Calculated properties

Q: What does HSE06 give for an adsorbed nickel atom on freestanding single-layer MoS2 (2H phase) under a biaxial tensile strain of 2% (remark: such sites, shapes and spins missed their lab check)?
A: The height of the Ni atom above the outermost atomic plane (q = 0) is 0.96 Å and the q_Bader(Ni), charge state 0 is 0.32 e.

Task: estimate the HSE06 result for nickel adatom on a single layer of GaTe in vacuum, with no substrate (remark: the same atoms are lower as another defect; such sites, shapes and spins missed their lab check).
Answer: height of the Ni atom above the outermost atomic plane (q = 0) 0.54 Å, q_Bader(Ni), charge state 0 -0.12 e, net magnetic moment from spin at q = -1 1 μ_B, minimum Ni–Ga distance for defect charge -1 2.20 Å, height of the Ni atom above the outermost atomic plane (q = -1) 0.38 Å and q_Bader(Ni), charge state -1 -0.03 e